First-principles data

| Crystal | Space group | System | Theory | Result |
|---|---|---|---|---|
| Sc₄SbTe₄ | C2/m | - | HSE06 | density of states N(E) averaged over approximately EF ± 0.4 eV 0.285 states/eV per atom |
| Zr₆IrSn₂ | P-62m | Sb substituting for Sn, 1-in-6 replacement | HSE06 | density of states N(E) averaged over approximately EF ± 0.4 eV 0.705 states/eV per atom |
| TiRu₂Pt₂Al₃ | P4mm | Mn substituting for Ru (next to 4 Al, 1 Pt, 5 Ru and 4 Ti), 1-in-8 replacement | HSE06 | density of states N(E) averaged over approximately EF ± 0.4 eV 0.205 states/eV per atom |
| WAl₁₂ | Im-3 | Hg substituting for Al, 1-in-24 replacement | r2SCAN | density of states N(E) averaged over approximately EF ± 0.4 eV 0.356 states/eV per atom |
| BaSr₂Ag₃O₆ | C2/m | - | HSE06 | density of states N(E) averaged over approximately EF ± 0.4 eV 0.130 states/eV per atom; GH 49.41 GPa; Young's modulus (Voigt–Reuss–Hill average) 126.8 GPa; mixing enthalpy with respect to P4/mmm SrAgO₂ and P4/mmm BaAgO₂ 6.702 meV/atom; Poisson's ratio (Voigt–Reuss–Hill average) 0.283; polycrystalline P-wave velocity 4.995 km/s |
| HfNiP | Pnma | - | rev-vdW-DF2 | density of states N(E) averaged over approximately EF ± 0.4 eV 0.492 states/eV per atom |
| Sc₄InGaN₂ | P-6m2 | neutral Ga-on-N antisite defect, cell size N_atoms = 32 | HSE06 | density of states N(E) averaged over approximately EF ± 0.4 eV 0.401 states/eV per atom |
| Pd₃NiSe₆ | R3 | - | HSE12s | density of states N(E) averaged over approximately EF ± 0.4 eV 0.418 states/eV per atom |